First-principles data

Compound & Space group & System & Method & Remark & Result \\
\hline
initially bare amorphous-phase InGaZnO4 after a surface uptake of 6.9 × 10¹⁴ H atoms/cm² & - & reaction 1/2 H2(g) → H(surface), 1.16 nm² cell & rev-vdW-DF2//r2SCAN+rVV10 & not checked against measurements; a rebuilt layer, which a real surface needn't reach; one patch of a glass that a learned potential made & mean reaction energy between zero coverage and this coverage -0.51 eV; average ΔE of reaction over the coverage range from 5.2 per nm² to the present coverage -0.28 eV \\
Au impurity at the Σ5 (210)[001] symmetric tilt grain boundary in face-centered cubic Cu & - & one solute atom per 0.86 nm² & r2SCAN meta-GGA & this method missed its lab check & solute segregation energy to the lowest-energy site from a substitutional site in bulk Cu (negative if bound) -0.61 eV \\
hydroxylated monoclinic HfO2(-111), with 2.3 terminal OH, 2.3 bridging OH and 2.3 H2O per nm² & - & etch step *Hf + *OH + HCl(g) → *Hf-Cl + H2O(g) (HCl turning OH into H2O), 1.31 nm² cell & rev-vdW-DF2//r2SCAN+rVV10 & not checked against measurements & ΔE_rxn (separated reactants → separated products) -0.37 eV; ΔE from separated reactants to adsorbed products, prior to desorption -1.37 eV; energy change on desorption of the gaseous product 1.00 eV \\
a-Al2O3 (7.2 OH/nm²) & - & Mo(C6H6)2 adsorbed on a full inhibitor layer of bis(dimethylamino)dimethylsilane (bound by SiMe2(NMe2)2 + H* → SiC4H12N* + C2H7N; 1.8 per nm²), less one molecule per cell,, 1.11 nm² cell, gas at 10 Pa & transition-state theory on r2SCAN+rVV10 & not checked against measurements; a structure isn't fully relaxed; one patch of a glass that a learned potential made; the slab has a lower form; with estimated vibrations & log10 of the equilibrium fractional coverage of the molecular (non-dissociated) precursor state at 250 °C, ignoring its reactions -3.3 \\
the gas-phase oxidative addition Ir(acac)(CO) + SiH2Cl2 → IrH(SiHCl2)(acac)(CO) & - & acac: acetylacetonate & ωB97X-D3(BJ) & - & Hirshfeld charge q_Ir in reactant 1 0.11 e; r(Si-H) for the reacting bond of reactant 2 1.47 Å; Mayer bond order in reactant 2 of the Si–H bond involved in the reaction 0.94; Hirshfeld charge of the silicon atom in the second reactant 0.35 e \\
TiAl3 & I4/mmm & (101) surface plane, outer planes as cut: Al/Al/Al/Ti at depths of 0.0/0.9/1.8/2.6 Å, axes: 3.8 × 3.8 × 8.6 Å & rev-vdW-DF2 & not checked against measurements & work function φ 4.69 eV \\
SiO2 & P3121 & α-quartz structure, in compression along [2-1-10], other stresses relaxed & HSE06 on r2SCAN geometries & on a coarse k-mesh that may miss the band edges & energy gap E_g at the strain of maximum r2SCAN stress 7.84 eV \\
Si & - & Sn-vacancy complex (SnSi–VSi), charge +1, spin 1/2, about C2h symmetry, nucleus: Si with 3 Si at 2.34 to 2.39 Å and 1 Sn at 2.89 Å, 3.86 Å from the atom with the most spin, mean of 4 alike & DD-PBE0 on HSE06 geometries & sensitive to the k-mesh; rough, as it's sensitive to the k-mesh; the isotropic part lacks core polarization & isotropic hyperfine interaction with the ²⁹Si nucleus -28.5 MHz; ²⁹Si dipolar hyperfine coupling T (A∥ = a_iso + 2T) -5.84 MHz \\
bare (110)-oriented Mo & - & band of the C-C stretch of CH3 bonded to C (mixed with the rock of CH3 bonded to C; skeletal bend at S bonded to C and three Mo; one mode per cell) at the reacting site after the step EtSH → SEt* + H* (EtSH dissociates at a bond to H), 1.1 nm² cell & r2SCAN+rVV10 & the product may have lower forms & average length of the stretching bonds 1.511 Å; interatomic force constant along the bond axis, from the Cartesian Hessian 19.2 eV/Å²; band composition (share of the assigned motion) 43 % \\
a regular Zn-O bond near the interface of amorphous HfO2 on amorphous InGaZn4O7 & - & 0.2 Å into the amorphous HfO2 from interface 1, total charge 0, reaction: Zn-O + H2 → Zn-H + H-O & r2SCAN meta-GGA & one path at one site in one model; an end point may not be fully relaxed; not checked against measurements & back-reaction barrier, E_b,rev 0.99 eV \\
the reaction Ti(N(CH3)2)2(Cp)* → Ti(N(CH3)2)2* + (Cp)* on Si-terminated C54-TiSi2(111) & - & - & r2SCAN+rVV10//rev-vdW-DF2 & this method puts whole depositions too far uphill; the surface itself rearranges & reaction energy for separately adsorbed reactants and products 0.54 eV \\
reaction AlH2(iPr-amd)* → AlH2* + iPr-amd* on Al/Ni-terminated NiAl(110) & - & iPr-amd: N,N'-diisopropylacetamidinate & optB88-vdW//rev-vdW-DF2 & this method puts whole depositions too far uphill & reaction energy for separately adsorbed reactants and products 0.79 eV \\
diamond (C) & - & K interstitial (K_i), in the lowest form on its migration path & r2SCAN meta-GGA & this method missed its lab check & lowest principal value of the defect elastic dipole, q = +1, Fermi energy at the valence-band maximum (expansion positive) 18.7 eV; intermediate principal value of the elastic dipole tensor (positive = expansive) for charge state +1, Fermi level at the VBM 18.7 eV; largest principal value of the elastic dipole tensor in charge state +1 with the Fermi level at the VBM (positive for lattice expansion) 120.4 eV \\
missing oxygen atom in the amorphous Ga2O3 network & - & 180-atom sample no. 2 & HSE06 + transition-state theory with r2SCAN prefactors & a learned potential made the glass; not checked against measurements & log10 of the defect diffusion coefficient in cm²/s for charge state +2 at 100 °C -26.0; log10 of the defect diffusion coefficient in cm²/s for charge state +2 at 200 °C -20.8; log10 of the defect diffusion coefficient in cm²/s for charge state +2 at 300 °C -17.4; log10 of the defect diffusion coefficient in cm²/s for charge state +2 at 400 °C -15.2 \\
Al(CH3CH(CH3)O)(CH3)2 adsorbed on the aluminum-terminated (110) surface of γ-phase TiAl & - & - & r2SCAN+rVV10//rev-vdW-DF2 & the same calculation in rev-vdW-DF2 missed its lab check; the slab's lower magnetic state isn't used & adsorption energy (negative values indicate binding) -2.16 eV; formation energy referenced to solid Al and gas-phase CH4, H2O and H2 0.82 eV \\
isolated Li⁰–Re⁰ atom pair & - & lowest electronic state found, the interaction energy over the bare nuclei's repulsion & scalar-relativistic r2SCAN & not checked against measurements & screening function at r = 0.4 Å 0.0869; screening function at r = 0.45 Å 0.0701; screening function at r = 0.5 Å 0.0568; screening function at r = 0.6 Å 0.0383 \\